DFT results

1. ZrNiSi in P63mc, hexagonal: LDA (remark: doubtful: it includes the strain energy of another functional's geometry) energy of formation -0.9 eV/atom
2. Ta5NbMo6 in Immm: PET-OMat-S (machine-learned potential) (remark: without LO-TO splitting) top optical phonon 235 cm-1
3. Sc8C2N3 in C2/m, (110) surface, 11.0 Å film: GGA-PBEsol work function 3.0 eV
4. ordered Zr0.5Ti0.5FeH in C2/m, monoclinic: GGA-PBEsol volume 10 Å³/atom
5. Ca2RuZn6 in P-3m1, trigonal: GGA-PBEsol (remark: without LO-TO splitting) top optical phonon 227 cm-1
6. LiCO2 in P21/c, monoclinic, neutral O-site vacancy (site 1 of 2), 32-atom supercell: DD-PBE0 (remark: doubtful) calculated widest gap near the Fermi level 5.494 eV
7. In4NP2As in Pmm2, orthorhombic, Sb atom occupying a N lattice site, sublattice concentration 1/4: BLYP density of states within about 0.4 eV of the Fermi level 0.077 states/eV per atom
8. TiNiSi-type LaPdSn, (001) slab, 11.9 Å slab: r2SCAN+SOC work function 2.9 eV
9. Sr2Rh3Zn in R-3m, rhombohedral, neutral Rh on the Zn site, 24-atom supercell: GGA-PBEsol density of states within about 0.4 eV of the Fermi level 0.829 states/eV per atom
10. ST12 Ge, substitutional Te dopant (site 2 of 2), 4.17% Te doping: r²SCAN calculated gap between filled and empty levels 0.000 eV
11. Hf2MoPtSi2 in Pmc21, orthorhombic: GGA-PBEsol density of states within about 0.4 eV of the Fermi level 0.684 states/eV per atom, shear modulus (Hill average) 69.50 GPa, Young's modulus (Hill average) 186.7 GPa, Poisson's ratio (Hill average) 0.343, longitudinal speed of sound in a polycrystal 4.899 km/s, transverse speed of sound in a polycrystal 2.395 km/s
12. LaRh2CoGa4 in R-3m, rhombohedral: GGA-PBEsol lowest optical phonon at the zone centre (negative if imaginary) 86.28 cm⁻¹
13. ordered Sn0.2Ge0.8Se0.8Te0.2 in R3m, rhombohedral, (11-20) slab, 6.0 Å slab: HSE calculated band gap 1.1 eV
14. Ta2WMo in P4/mmm: EAM (force field) bulk modulus 229 GPa
15. BaLaAuTe3 in Cmcm, orthorhombic, Co atom occupying an Au lattice site, sublattice concentration 1/6: GGA-PBEsol net spin moment of the cell 2 μB, largest spin moment on one atom 1.702 μB
16. BaSr3Pd in I4mm, neutral Ba interstitial, 25-atom cell: r2SCAN+SOC density of states within about 0.4 eV of the Fermi level 0.829 states/eV per atom
17. Cs3Cl2Br in P-3m1, trigonal, (11-20) slab, 12.4 Å slab: r²SCAN surface energy 0.2 J/m2
18. La6RuIr2Rh in R3, rhombohedral, neutral Ir-site vacancy (next to 6 La and 1 Rh), 30-atom cell, chemical potentials of the pure elements: MACE-MPA-0 (machine-learned potential) defect formation energy 1.4 eV
19. Au8Zn2Sn in C2/m, monoclinic, (100) slab, 21.2 Å slab: r2SCAN+SOC density of states within about 0.2 eV of the Fermi level 0.272 states/eV per atom
20. ordered In0.75Al0.25Sb0.25P0.5As0.25 in Ima2, orthorhombic: PET-OMAD-S+D3(BJ) (machine-learned potential) volume 26 Å³/atom
21. In2HfO5 in Cmcm, orthorhombic, (001) slab, 10.7 Å slab: MVS electron affinity 3.0 eV
22. Pd2CoNi3Sn8 in P1: MACE-MPA-0 (machine-learned potential) shear modulus (Hill average) 41.59 GPa, Young's modulus (Hill average) 109.1 GPa, highest zone-centre vibration of the computed cell 204.1 cm⁻¹, energy of mixing from PdNi2Sn4 and PdCo2Sn4 in the C2/m structure -1.379 meV/atom, Poisson's ratio (Hill average) 0.311, longitudinal speed of sound in a polycrystal 4.190 km/s
23. In2ZrI6 in R-3, rhombohedral: mBEEF (remark: doubtful: it includes the strain energy of another functional's geometry) energy of formation -0.9 eV/atom
24. Zr2S in P63/mmc, neutral S vacancy, 24-atom cell, S-rich: r²SCAN defect formation energy 4.7 eV
25. W2IrRh, (110) thin film, ≈8 Å thick, Rh → Cu substitution at the outermost Rh sites: HSE calculated band gap 0.0 eV
26. BaAgBi in P-6m2, hexagonal: N12-SX calculated band gap 0.0 eV
27. ZnGa2S2Te2 in P1, neutral Zn vacancy, 35-atom cell, from the pure elements: GGA-PBEsol defect formation energy 2.0 eV
28. scheelite-type HfGeO4, (101) slab, 8.8 Å slab: r2SCAN+rVV10 surface energy 2.1 J/m2
29. Ba2SrZn in P4mm, tetragonal, (110) slab, 8.5 Å slab: vdW-DF2 calculated band gap 0.0 eV
30. Ti4Nb4Mo4CoCu3 in P-43m, cubic: r²SCAN (remark: doubtful: it includes the strain energy of another functional's geometry) energy of mixing from TiNbMoCo and TiNbMoCu in the F-43m structure -5.046 meV/atom
31. AuCu5Ga2 in I4/mmm: GGA-PBEsol density of states within about 0.4 eV of the Fermi level 0.302 states/eV per atom
32. Ti4SiBi2 in I4/mcm, (101) surface, 4.4 Å film: MACE-MPA-0 (machine-learned potential) surface energy 1.2 J/m2